Calculated properties

KSmSe4 (space group P4/nbm)
functional: r2SCAN+rVV10 shifted to the HSE06 gap
remark: 4f levels left out
calculated absorption onset relative to the band gap: 1.05 eV
threshold energy for direct absorption of 10 per micrometer: 2.71 eV
coefficient of direct absorption for 589 nm light: 0.00 per μm
ideal PCE at 0.5 μm absorber thickness (direct transitions only): 7.7 %

Cu3PtLa2 (space group Pmm2, #25)
functional: DFT (r2SCAN)
n(La 5d) per atom summed over filled states: 2.2
La 5d-band center vs. EF (occupied states): -2.56 eV
n(La 4f) per atom summed over filled states: 0.2
La 4f-band center vs. EF (occupied states): -2.25 eV
n(Pt 5d) per atom summed over filled states: 9.0
Pt 5d-band center vs. EF (occupied states): -3.40 eV